First-principles data

GaTe, sheet by r²SCAN => ionization potential 5.52 eV
GaIn3Se3S, nanosheet, biaxial strain ε∥ = -0.75% by DFT-LDA => ionization potential 6.08 eV